DFT results

hexagonal Hf2Fe3Ge [P63/mmc, #194] by DFT-PBE -> volume 14.5 Å³ per atom
rhombohedral BaSrZr2O6 [R3m, #160], biaxial ε∥ = +1.5%, (0001) plane by DFT-PBEsol -> volume 14.7 Å³ per atom
BiGe2SbS5, atomically thin sheet, biaxial strain ε∥ = +0.75% by HSEsol (remark: doubtful) -> ionization potential 6.00 eV
alpha-Bi2SeO5 [Aem2] by PBE+D3(BJ) -> calculated band gap 2.85 eV
tetragonal La2FeCoSi2 [P-4m2, #115], biaxial ε∥ = -1.5%, (001) plane by DFT-PBEsol -> strain normal to the (001) plane 1.667 %
fluorite HfH2 by DFT-PBEsol -> density 11.76 g/cm³, mean distance to the nearest neighbour 2.023 Å, lattice constant a 4.672 Å, mean distance from the Hf site to its 8 nearest neighbours 2.023 Å [lab value: HfH2 (tetragonal, I4/mmm): density 11.4 g/cm³ (298 K)]
orthorhombic PtSn4 [Ccce, #68], biaxial ε∥ = +1.5%, (001) plane by DFT-PBEsol -> density of states within about 0.2 eV of the Fermi level 0.392 states/eV per atom, energy relative to the unstrained cell 3.709 meV/atom, mean in-plane stress, positive in tension 1.606 GPa
ZnCdBi4O12 [Pm], -0.8% biaxial strain in the (100) plane by DFT-PBE (remark: doubtful: the gap is so narrow that the bands may be crossed or inverted) -> calculated band gap 0.06 eV
trigonal NiIn2 [P-3m1, #164] by DFT-r2SCAN -> energy of formation 0.08 eV per atom
hexagonal close-packed Ru, (0001) in-plane biaxial strain of +2.25%, no out-of-plane cell relaxation by rev-vdW-DF2 -> lowest optical phonon at the zone centre (negative if imaginary) 185.0 cm⁻¹
orthorhombic WMo3S8 [Pmm2, #25] by r²SCAN+rVV10 -> energy of formation -1.04 eV per atom
NaInBr4 [P3m1], -1% uniaxial strain along [11-20] by PBE+D3(BJ) -> mean transverse strain 0.375 %